Task: estimate the r2SCAN+rVV10 result for SbSe2 [P-3m1] (no spin).
Answer: volume per atom 26.5 Å³ per atom

Task: estimate the DFT (r2SCAN) result for AuMoN [P3m1].
Answer: volume per atom 13.0 Å³ per atom

Q: What does DFT (r2SCAN) give for Mg$_{3}$MoN$_{4}$(1 0 0) surface [C2/m] (remark: perhaps lowered by a distortion)?
A: The surface formation energy is 0.98 J/m^2.

Q: What does r2SCAN+rVV10 give for Mg3Mo2O8F2 [R-3m]?
A: The volume per atom is 14.9 Å³ per atom.